Calculated properties

1. Ga₂Pt₂Ca₃ (#57), neutral calcium vacancy, at the Ca-rich extreme: r²SCAN formation energy E_f 2.43 eV
2. Tm₂CaS₄ (#62), neutral sulfur vacancy, at the S-rich extreme: r²SCAN formation energy E_f 4.72 eV
3. ZnCuAgSiTeS₃ (#1), neutral copper vacancy, at the Cu-rich extreme: r²SCAN formation energy E_f 0.54 eV
4. Cu₃AsTe₄ (#31), neutral copper vacancy, at the Cu-rich extreme: r²SCAN formation energy E_f 0.37 eV
5. SnTi₃O₈ (#3), neutral oxygen vacancy, at the O-rich extreme: r²SCAN formation energy E_f 4.00 eV
6. Y2Be2FeSi2O10 (P21/c), neutral O vacancy, O-rich: r²SCAN formation energy E_f 6.11 eV
7. 2H-MnBaO₃ (#194), neutral oxygen vacancy, at the O-rich extreme: r²SCAN formation energy E_f 3.47 eV
8. AlPr₃N (#221), neutral nitrogen vacancy, at the N-rich extreme: r²SCAN formation energy E_f 3.87 eV
9. LaAuBi2 (P4/nmm), neutral La vacancy, La-rich: r2SCAN+rVV10 formation energy E_f 4.14 eV
10. Ag₃Cu₇ (#123), neutral copper vacancy, at the Cu-rich extreme: r²SCAN formation energy E_f 0.69 eV
11. Al₄CoFe₃ (#123), neutral cobalt vacancy, at the Co-rich extreme: r²SCAN formation energy E_f 1.49 eV
12. KCsGeS₃ (#12), neutral sulfur vacancy, at the S-rich extreme: r2SCAN+rVV10 formation energy E_f 1.58 eV
13. CaPtCd (Pnma), neutral Ca vacancy, Ca-rich: r²SCAN formation energy E_f 3.11 eV
14. Sn₃NiLi₂O₈ (#166), neutral oxygen vacancy, at the O-rich extreme: r²SCAN formation energy E_f 4.28 eV
15. RhCaO₃ (#63), neutral oxygen vacancy, at the O-rich extreme: r²SCAN formation energy E_f 3.11 eV
16. calcite-type InBO₃ (#167), neutral boron vacancy, at the B-rich extreme: r²SCAN formation energy E_f 10.34 eV
17. SbO₅P (#15), neutral antimony vacancy, at the Sb-rich extreme: r2SCAN+rVV10 formation energy E_f 11.51 eV
18. MnWO4 (P2/c), neutral W vacancy, W-rich: r²SCAN formation energy E_f 9.15 eV
19. Sr2CaAg (Pnma), neutral Sr vacancy, Sr-rich: r²SCAN formation energy E_f 1.23 eV
20. InHgCuTe₃ (#20), neutral copper vacancy, at the Cu-rich extreme: r²SCAN formation energy E_f 0.21 eV
21. Ir₂NaO₆ (#162), neutral oxygen vacancy, at the O-rich extreme: r²SCAN formation energy E_f 2.56 eV
22. Cr₂LaKO₈ (#14), neutral oxygen vacancy, at the O-rich extreme: r2SCAN+U formation energy E_f 2.43 eV
23. Zr₄ZnN₃ (#194), neutral nitrogen vacancy, at the N-rich extreme: r²SCAN formation energy E_f 3.56 eV
24. ZnAu₆Mg₈ (#148), neutral magnesium vacancy, at the Mg-rich extreme: r²SCAN formation energy E_f 1.70 eV
25. Zr₄HfN₆ (#63), neutral nitrogen vacancy, at the N-rich extreme: r²SCAN formation energy E_f 3.31 eV
26. AlZr₄N₂ (#63), neutral nitrogen vacancy, at the N-rich extreme: r²SCAN formation energy E_f 4.23 eV
27. AlGaCu₂Se₂S₂ (#5), neutral copper vacancy, at the Cu-rich extreme: r²SCAN formation energy E_f 0.43 eV
28. HgAg₂GeS₄ (#7), neutral sulfur vacancy, at the S-rich extreme: r²SCAN formation energy E_f 1.51 eV
29. CdMg₄Se₅ (#156), neutral selenium vacancy, at the Se-rich extreme: r2SCAN+rVV10 formation energy E_f 2.87 eV
30. GaCs₃Se₃ (#14), neutral gallium vacancy, at the Ga-rich extreme: r²SCAN formation energy E_f 3.66 eV
31. Rb2Zn3O4 (C2/c), neutral O vacancy, O-rich: r²SCAN formation energy E_f 4.21 eV
32. AgIn2SbTe2 (I-4m2), neutral Ag vacancy, Ag-rich: r2SCAN+rVV10 formation energy E_f 0.38 eV